* SrAg5 intermetallic [P6/mmm]: r2SCAN density 8.01 g/cc, energy relative to competing phases -34 meV per atom, total density of states (TDOS) at EF 0.38 per eV per atom [observed: density = 8.16 g/cm³ (hexagonal)]
* ScNb2Ru3 intermetallic [P-3m1]: r2SCAN density 9.33 g/cc, cohesion energy 6.43 eV atom⁻¹, total density of states (TDOS) at EF 0.49 per eV per atom
* BeZnBr7Cl [C2/c]: r2SCAN+rVV10 formation energy per atom -0.70 eV atom⁻¹
* SbOBr [Pmn21]: r2SCAN+D4 formation energy per atom -1.10 eV atom⁻¹
* BaMg5 [P6/mmm]: the RPA on formation and cohesion (on PBEsol's orbitals) RPA formation energy -0.08 eV atom⁻¹, E_coh (RPA) 1.52 eV atom⁻¹
* cesium tin bromide (Cs3Sn2Br9) [P-3m1]: HSE06 calculated direct gap Eg^dir 1.14 eV
* Zr2TcAu intermetallic [P4/mmm]: r2SCAN formation energy per atom -0.55 eV atom⁻¹
* zirconium titanium germanide (ZrTiGe) [P4/nmm]: r2SCAN maximum atomic magnetic moment μ_max 0.71 Bohr magnetons, magnetization 0.00 T, spin polarization ratio at the Fermi energy (absolute value) 0.0 %, lowest energy among non-FM spin configurations, referenced to FM -5.8 meV per magnetic atom
* SrHgSn intermetallic [P63mc]: r2SCAN mean atomic volume 29.3 Å3/atom
* CaBe2P2 [P-3m1]: HSE06 calculated direct gap Eg^dir 2.16 eV, density 2.50 g/cc, energy relative to competing phases -118 meV per atom
* sodium bismuth titanium oxide (NaBiTi2O6) [Pc]: r2SCAN density 5.99 g/cc, energy relative to competing phases 2 meV per atom, cohesion energy 5.63 eV atom⁻¹ [observed: Na0.5Bi0.5TiO3 (alloy, rhombohedral perovskite, R3c): density = 6.01 g/cm³ (ceramic, X-ray density, powder XRD Rietveld)]
* lead niobium sulfide (PbNbS2) [P63/mmc]: r2SCAN net spin moment 0.00 μB per atom
* ordered NBr0.5Cl0.5 [Pmma]: r2SCAN+D4 mean atomic volume 28.6 Å3/atom
* potassium gold tin sulfide (KAuSnS4) [P-1]: r2SCAN+rVV10 with independent particles and HSE06's gap, at 589 nm optical birefringence at λ = 589 nm (provided ħω is below the direct bandgap) 0.908, refractive index n at 589 nm (below the direct band gap) 2.46
* Rh2Ga9 intermetallic [Pc]: r2SCAN net spin moment 0.00 μB per atom
* La3LuSe6 [Pnnm]: r2SCAN+rVV10 formation energy per atom -2.31 eV atom⁻¹